- monoclinic As2Zn: r2SCAN with HSE06 band edges p-type doping limit above the VBM -0.79 eV, n-type pinning energy below the conduction band minimum -0.42 eV
- C15H12Br2N2O3 (Cc, No. 9): r2SCAN+rVV10 with HSE06 band edges p-type doping limit above the VBM 1.32 eV
- KF·2H2O (Pmc21, No. 26): r2SCAN+rVV10 with HSE06 band edges (remark: only lower bounds) p-type doping limit above the VBM 2.45 eV
- Lu3ScO6 (R-3): r2SCAN with HSE06 band edges (remark: only lower bounds) p-type doping limit above the VBM 0.51 eV, n-type pinning energy below the conduction band minimum -0.08 eV
- Te3Y2 (R-3m, No. 166): r2SCAN+rVV10 with HSE06 band edges p-type doping limit above the VBM 0.40 eV, n-type pinning energy below the conduction band minimum -0.14 eV
- InAl4Sb5 (Imm2): r2SCAN+rVV10 with HSE06 band edges p-type doping limit above the VBM -0.56 eV, n-type pinning energy below the conduction band minimum 0.07 eV
- paralaurionite (ClHOPb): r2SCAN+rVV10 with HSE06 band edges p-type doping limit above the VBM 0.79 eV
- w-BN (P63mc): r2SCAN with HSE06 band edges p-type doping limit above the VBM -0.58 eV, n-type pinning energy below the conduction band minimum 1.05 eV
- Ba3P3Sn (P21/c, No. 14): r2SCAN+rVV10 with HSE06 band edges p-type doping limit above the VBM -0.25 eV
- Sr2RhSbO6 (P21/c): r2SCAN with HSE06 band edges p-type doping limit above the VBM 0.77 eV, n-type pinning energy below the conduction band minimum 0.13 eV
- C15H15NO8 (P-1, No. 2): r2SCAN+rVV10 with HSE06 band edges (remark: Its two limits cross in one growth, so at every Fermi level some native defect's formation energy is below zero, and by these energies the crystal would disorder or decompose in that growth) p-type doping limit above the VBM 1.31 eV, n-type pinning energy below the conduction band minimum 3.20 eV
- chalcopyrite-type Sb2SnZn: r2SCAN+rVV10 with HSE06 band edges p-type doping limit above the VBM -0.40 eV, n-type pinning energy below the conduction band minimum -0.01 eV